Simulation summary

Crystal	Case	Method	Remark	Thermochemical threshold energy at 0 K [eV]
gas-phase dissociative ionization e⁻ + Fe(dmbd)(CO)2 → Fe(CO)2⁺ + dmbd + 2 e⁻	dmbd: 2,3-dimethylbutadiene	PBE0-D3(BJ)//ωB97X-D3(BJ)	not checked against measurements; a ground state's spin is unsure	8.47
gas-phase dissociative ionization e⁻ + nPrSH → C2H5 + CH2SH⁺ + 2 e⁻	parent molecule: 1-propanethiol	r2SCAN-D4//ωB97X-D3(BJ)	not checked against measurements	10.82
gas-phase DEA reaction SiCl2(NH2) + e⁻ → SiCl(NH2)⁻ + Cl	-	PBE0-D3(BJ)//ωB97X-D3(BJ)	not checked against measurements	2.58
reaction HfCl3(OAc)(g) + e⁻ → HfCl3(g) + OAc⁻(g)	-	PBE0-D3(BJ)//ωB97X-D3(BJ)	not checked against measurements	2.44
the gas-phase ion-pair formation e⁻ + C2H3 → C2H2⁺ + H⁻ + e⁻	parent molecule: vinyl radical	CCSD(T)//ωB97X-D3(BJ)	not checked against measurements	12.11
gas-phase dissociative electron attachment e⁻ + Cu(acac)(PH3) → Cu(PH3)⁻ (as loosely held pieces) + acac	acac: acetylacetonato	B2GP-PLYP-D3(BJ)//ωB97X-D3(BJ)	not checked against measurements	3.80
gas-phase dissociative ionization e⁻ + BCl(NEtMe) → BCl + NEtMe⁺ (rearranged) + 2 e⁻	-	CCSD(T)//ωB97X-D3(BJ)	not checked against measurements	8.76
electron-attachment-induced cleavage of vapor-phase SbHBr2 into neutral SbHBr and the atomic bromine anion	-	CCSD(T)//ωB97X-D3(BJ)	not checked against measurements	-0.58